First-principles data

a-InGaO (In:Ga = 1:5), Ga atom (neighbours O at 1.86, 1.90, 1.90, 1.91 and 2.05 Å; nearest metal Ga at 2.67 Å; 2.1 Å from the defect) at an O vacancy (charge +2; the missing O was bonded to 3 Ga; nearest metals Ga at 2.1 Å, Ga at 2.5 Å, Ga at 2.8 Å, Ga at 3.1 Å and Ga at 3.2 Å) by r²SCAN (remark: such values missed their lab check; a learned potential made the glass) => ⁷¹Ga quadrupole coupling constant (C_Q) 25.0 MHz, η_Q 0.83
amorphous In-Ga oxide (In:Ga = 3:1), Ga atom (bonded to 4 O; 3.59 Å from the defect) at an O vacancy holding one H (charge +1; as H on metal; the missing O was bonded to 3 In and 1 Ga; nearest metals Ga at 1.8 Å, In at 2.2 Å, In at 2.3 Å, In at 2.8 Å and Ga at 3.4 Å) by LAK on r2SCAN geometries (remark: such values missed their lab check; a learned potential made the glass) => ⁷¹Ga quadrupole coupling constant (C_Q) -8.8 MHz
amorphous indium gallium zinc oxide with an atomic ratio of In:Ga:Zn = 2:3:1, Ga atom (bonded to 4 O; to 5 O without the defect; 2.31 Å from the defect) at an O vacancy (charge +2; the missing O was bonded to 1 In and 2 Ga; nearest metals Ga at 1.9 Å, Ga at 2.3 Å, In at 2.5 Å, In at 3.0 Å and Ga at 3.2 Å) by LAK on r2SCAN geometries (remark: such values missed their lab check; a learned potential made the glass) => ⁷¹Ga quadrupole coupling constant (C_Q) 16.0 MHz
a-InGaO (In:Ga = 2:1), Ga atom (bonded to 5 O; 3.97 Å from the defect) at an O vacancy holding one H (charge +1; as H on metal; the missing O was bonded to 2 In and 2 Ga; nearest metals Ga at 1.8 Å, In at 2.2 Å, Ga at 2.3 Å, In at 2.4 Å and Ga at 3.4 Å) by HSE06 on r2SCAN geometries (remark: such values missed their lab check; a learned potential made the glass; the structure isn't a minimum in HSE06) => ⁷¹Ga quadrupole coupling constant (C_Q) 13.1 MHz